Computed values

| compound | symmetry | system | method | remark | result |
|---|---|---|---|---|---|
| MnRh2 | C2/m | on the lattice of MnPd2 | r2SCAN | - | lowest zone-center optical phonon frequency (negative if imaginary) 88.09 cm-1 |
| CoFeB<sub>2</sub> | Amm2, #38 | - | PBEsol | - | average volume per atom 8 A^3/atom |
| Cr<sub>2</sub>PtAu<sub>5</sub> | I4/mmm, #139 | - | r2SCAN | - | net magnetic moment μ 1.1 μB per atom |
| CaSn<sub>5</sub>Te<sub>6</sub> | C2/m, #12 | - | r2SCAN | - | lowest zone-center optical phonon frequency (negative if imaginary) -27.46 cm-1 |
| Mg<sub>2</sub>LaHgP<sub>3</sub> | P6<sub>3</sub>/mmc, #194 | +1.2% uniaxial strain along [11-20] | HSE06 | - | computed smallest direct gap 0.513 eV; E(ε) − E(0) 1.487 meV atom⁻¹; uniaxial normal stress (compression negative) 1.694 GPa |
| CsAg<sub>2</sub>RhF<sub>6</sub> | R-3, #148 | - | LDA | - | effective mass of electrons 0.53 m_e |
| AuAlS2 | R-3m | - | PBEsol | - | reciprocal of the direction-averaged inverse hole effective mass 0.600 m_e; Voigt–Reuss–Hill shear modulus 30.47 GPa; E<sub>VRH</sub> 81.77 GPa; C11 113.6 GPa; C12 38.71 GPa |
| Ge<sub>4</sub>Te<sub>4</sub>SSe<sub>3</sub> | Cm, #8 | - | rVV10 | - | crystal density 5.338 g/cc; average nearest-neighbor distance 2.651 angstrom; lattice constant a 15.87 angstrom; lattice constant b 7.984 angstrom; cell length c 5.292 angstrom; angle β between the conventional lattice vectors a and c 96.86 degrees |
| In<sub>4</sub>AlPSb<sub>4</sub> | R3m, #160 | - | PET-MAD-S 1.6 (machine-learned potential) | without LO-TO splitting | maximum zone-center phonon frequency (no LO-TO splitting) 348 cm-1 |
| CsNaCdSnS4 | I-4 | - | revPBE0+SOC | without LO-TO splitting | maximum zone-center phonon frequency (no LO-TO splitting) 351 cm-1 |
| ZrTi<sub>3</sub>C<sub>4</sub> | I4/mmm, #139 | - | r2SCAN+D3(BJ)-ATM | - | ΔH<sub>f</sub> -1.0 eV/atom |
| TaAgCo<sub>4</sub> | F-43m, #216 | - | optB86b-vdW | - | ΔH<sub>f</sub> 0.0 eV/atom |
| LaGaOSe<sub>2</sub> | Pbcm, #57 | - | r2SCAN | - | static k value 21 |
| Os<sub>2</sub>B<sub>3</sub> | P6<sub>3</sub>/mmc, #194 | - | LAK | - | ΔH<sub>f</sub> -0.3 eV/atom |
| Sr<sub>6</sub>ZrO<sub>8</sub> | Fm-3m, #225 | at 4 GPa | PBEsol | without LO-TO splitting | maximum zone-center phonon frequency (no LO-TO splitting) 575 cm-1 |
| TiVSi | P4/nmm, #129 | +2% uniaxial strain along [100] | MACE-MPA-0 (machine-learned potential) | - | E(ε) − E(0) 0.196 meV atom⁻¹; uniaxial normal stress (compression negative) 0.358 GPa |